clean InP(110) slab, surface P atom (bonded to 3 In, and to Si of the adsorbate; 0.4 Å below the adsorbate-free surface's top heavy atom) beside reacted SiH2Cl2 (split into ClH2Si (on P) and Cl (on In)), 0.68 nm⁻² coverage / r2SCAN ΔSCF on r2SCAN+rVV10 geometries (remark: its lab check passed, but had no case like this; other products may be lower) / P 2p3/2 binding energy (referenced to the vacuum level of the adsorbate-free surface, calibrated to one measured line): 133.95 eV / P 2p3/2 binding energy shift relative to the substrate peak: 0.63 eV / initial-state contribution to the P 2p3/2 core-level shift relative to the substrate peak: 0.27 eV / final-state contribution to the P 2p3/2 core-level shift relative to the substrate peak: 0.36 eV